MgCdSn4O6 in No. 6 ((001) plane strained biaxially by +2%) was studied in r2SCAN+D3(BJ), where its longest Mg–neighbour distance in the first coordination sphere equals 2.058 Å and its ε_zz (z normal to the (001) plane) equals -2.045 %. Mg2CrTaN4 in P2/m (+1.5% uniaxial strain along [100]) was studied in HSE06, where its longest Mg–neighbour distance in the first coordination sphere equals 2.229 Å and its average lateral strain equals -0.249 %. Within PBEsol, MgBeMn2Te4 in Cm (+4.5% uniaxial strain along [010]) is found to have a longest Mg–neighbour distance in the first coordination sphere of 2.795 Å and an average lateral strain of -1.507 %. MgPb3S4 in No. 12 ((001) plane strained biaxially by -1%) was studied in HSE06, where its longest Mg–neighbour distance in the first coordination sphere equals 2.701 Å and its ε_zz (z normal to the (001) plane) equals 0.689 %.